Calculations on the etch step (*N)2Si(OH)2 + H2O(g) → (*N)Si(OH)3 + *NH (H2O breaking the Si-N back bond, with a neighbouring group of the surface as the proton's relay; once the site has reacted with 1 H2O; the site also has a dative bond to *NH2) on (0001) face of beta-Si3N4 carrying 6.0 OH and 6.0 NH groups per square nanometer (1.50 nm² surface cell) with r2SCAN+rVV10 (remark: includes the relief of any strain from the step before; other bonds change too; the surface is metastable, as it has a lower form; charges from the smooth valence density) yield a net Bader charge on the atoms originating from the gas, with the products adsorbed of -0.32 e.
With r2SCAN+rVV10, we obtain for the reaction SiCl4 → SiCl3* + Cl* (dissociative adsorption) on bare TiO2 anatase (101) (1.16 nm² supercell) (remark: charges from the smooth valence density) a Σq_Bader over the gas-derived atoms at the TS of 0.02 e and a net Bader charge on the gas-derived atoms with the products adsorbed of 0.27 e.
Calculations on the etch step HCl(g) → Cl (on 2 La) + H (on 1 OH) (HCl splitting its H-Cl bond, starting over La and O) on hydroxylated hexagonal La2O3(0001), with 10.0 OH per nm² (1.20 nm² cell) with r2SCAN+rVV10 (remark: the surface has many forms, and lower ones may exist; the surface is metastable, as it has a lower form; charges from the smooth valence density) yield a net Bader charge on the atoms originating from the gas, with the products adsorbed of -0.15 e.
With r2SCAN+rVV10, we obtain for the etch step *SnBr + HBr(g) → *SnBr-Br + H (on 1 O) (HBr splitting its H-Br bond; once the site has reacted with 1 HBr) on rutile-structured SnO2 (110) surface without adsorbates (1.29 nm² surface cell) (remark: sensitive to the slab's thickness; the saddle covers only a later part of the step; charges from the smooth valence density) a transition-state Bader charge summed over all atoms of the incoming gas of 0.03 e.